Simulation summary

When Ti(OiPr)4 adsorbed on Mo(110), with half a layer of O in threefold hollows (2×1) (coverage 0.55 per nm², reacted: split into TiC9H21O3 (on Mo and O) and C3H7O (on Mo), 1 Ti-O bond opened) is calculated with rev-vdW-DF2 (remark: not checked against measurements; other products may be lower), the E$_{ads}$ for reactive adsorption from the gas phase (negative if exothermic) is -3.27 eV.
When substitutional F on the O site neighboring the O vacancy (FO–VO) in alpha-quartz silica [P3$_{2}$21] (energetically preferred configuration in each charge state) is calculated with HSE06 hybrid DFT (remark: not checked against measurements), the charge-state transition level (+1/0) referenced to the VBM is 4.92 eV, the pressure coefficient of the energy separation from the VBM up to the (+1/0) level is 90 meV/GPa and the ∂(E$_{CBM}$ − ε(+1/0))/∂P is 15 meV/GPa.
We ran rev-vdW-DF2 on the O in-diffusion saddle point for the Si termination of Mo$_{3}$Si(110) (end states: most stable surface site and most stable subsurface site down to 2.15 Å, moving atom: the most weakly adsorbed of 3 O per cell (4.4 nm⁻²), others remain adsorbed) (remark: the saddle leads to a state with a displaced host atom) and found that its height h of O above the top atoms of the bare surface is -0.11 angstrom, its O–Si NN distance is 1.72 angstrom, its O–Mo NN distance is 2.08 angstrom, its distance d_O–O to the nearest neighbouring O of the overlayer is 2.57 angstrom and its q$_{Bader}$(O) is -1.39 e.
We ran r²SCAN+rVV10 on SnCl$_{4}$ on a (2×2)-O overlayer at hcp hollows on Ru(0001), θ_O = 1/4 ML (coverage 0.99 per nm², reacted: split into SnCl3 (on O and Ru) and Cl (on Ru), 1 Sn-Cl bond opened) and found that its nonlocal dispersion contribution to the adsorption energy is -0.92 eV.
When the reaction O-H* + AlMe2(OiPr) → O-AlMe(OiPr)* + CH4 (AlMe2(OiPr) = isopropoxodimethylaluminium) on native copper oxide modeled as Cu$_{2}$O(100) with 5.6 bridging OH nm⁻² (supercell area of 1.43 nm²) is calculated with r²SCAN+rVV10, the newly formed Al-O bond length in the product is 1.72 angstrom.
We ran r2SCAN meta-GGA on $\mathrm{O_{i}}$ migration in tetragonal dititanium nitride [P4$_{2}$/mnm] (highest-lying saddle-point configuration for oxygen migration in the [001] direction, 4-fold coordinated by titanium) and found that its lower local-mode energy ħω_⊥ of oxygen transverse to the path (frozen host) is 66 meV and its upper local-mode energy ħω_⊥ of oxygen transverse to the path (frozen host) is 66 meV.
When the aqueous cleavage of the Si-O bond of Si(CH=CH2)(OH)2-OSiH3 (a cluster model of a low-k film or a silane's monolayer) by OH⁻ (3 additional explicit water molecules, 1 M etchant, associative mechanism) is calculated with PBE0-D3(BJ)/SMD//B3LYP-D4 (remark: this method missed its lab check), the Gibbs free energy barrier at 25 °C (largest rise from the reactants or any preceding minimum) is 60.9 kJ/mol and the common logarithm of the transition-state theory (TST) rate per bond per second in 1 molar etchant at 25 °C is 2.1.
We ran ωB97M-V without VV10//ωB97X-D3(BJ) on gaseous PCl (name: phosphorus monochloride) (remark: not checked against measurements) and found that its mean static electronic polarisability is 6.07 Å3.